DFT results

* Os$_2$BiO$_6$ (C2/c): r²SCAN g(E$_F$) 0.31 per eV per atom
* ordered Sn$_{0.5}$Ge$_{0.5}$As$_{0.5}$P$_{0.5}$ (P3m1): r2SCAN+rVV10 g(E$_F$) 0.028 per eV per atom
* IrCoCrV (Pmmm): r²SCAN g(E$_F$) 0.68 per eV per atom
* ZnNi$_3$La$_2$Si$_4$ (P$\bar{4}$m2): r²SCAN g(E$_F$) 0.39 per eV per atom
* Y$_6$Te$_3$SeS$_2$ (C2/m): r2SCAN+rVV10 g(E$_F$) 0.30 per eV per atom
* Y6Au2Se (P21/c): r²SCAN g(E$_F$) 0.76 per eV per atom
* NiSrSb (P6$_3$/mmc): r2SCAN+rVV10 g(E$_F$) 0.71 per eV per atom
* Sc$_2$Se (P$\bar{3}$m1): r²SCAN g(E$_F$) 0.74 per eV per atom
* Sn$_5$Sb$_4$Te (Immm): r2SCAN+rVV10 g(E$_F$) 0.38 per eV per atom
* Ru$_4$Ta$_3$ (Pnma): r²SCAN g(E$_F$) 0.53 per eV per atom
* Pd$_3$Ni$_2$ (C2/c): r²SCAN g(E$_F$) 0.87 per eV per atom
* SnIr$_2$Ti$_2$ (P4/mbm): r²SCAN g(E$_F$) 0.17 per eV per atom